bare wurtzite ZnO(10-10), surface Zn atom (bonded to 3 O, and to Cl of the adsorbate; 0.1 Å above the adsorbate-free surface's top heavy atom) beside reacted SiMe3Cl (split into C3H9Si (on O) and Cl (on Zn)), coverage 0.75 per nm² | r²SCAN on r²SCAN+rVV10 geometries (remark: other products may be lower) | net Bader charge of the zinc atom in the ground state: 1.27 e | Bader charge of Zn with the core hole (hole charge included): 1.83 e